Simulation summary

Within r2SCAN, a Ga atom (neighbours O at 1.94, 1.94, 2.00 and 2.09 Å; nearest metal Zn at 2.90 Å; 1.97 Å from the defect) with the most spin in its sphere at an O vacancy holding two H (charge +1; as H2; the missing O was bonded to 1 In, 1 Ga and 1 Zn; nearest metals Ga at 2.0 Å, Zn at 2.0 Å, In at 2.9 Å, Ga at 3.1 Å and Ga at 3.2 Å) in amorphous In-Ga-Zn oxide (In:Ga:Zn = 1:2:1) (remark: not checked against measurements; a learned potential made the glass; this method's Ga and In couplings were 30 to 70% too small in two measured radicals; the isotropic part lacks core polarization; this form is never the stable one in HSE06) is found to have an a_iso for ⁶⁹Ga of 2036 MHz, a principal value of A(⁶⁹Ga) with the smallest magnitude of 1967 MHz, a principal value of A(⁶⁹Ga) with the second-largest magnitude of 1968 MHz and a largest-magnitude principal value of the ⁶⁹Ga hyperfine tensor of 2175 MHz.
a free-standing (0001) film of 3 cation layers cut from wurtzite (P63mc) GaN (2×2 cell, with 3 × (OH⁻ added on the positive face and H⁺ added on the negative face) per 35 Å² cell) was studied in r2SCAN+rVV10 (remark: not checked against measurements), where its cation interlayer relaxation Δd_1,2 vs. bulk (counted from the P+ surface) equals -0.1 % and its cation interlayer relaxation Δd_2,3 vs. bulk (counted from the P+ surface) equals 0.2 %.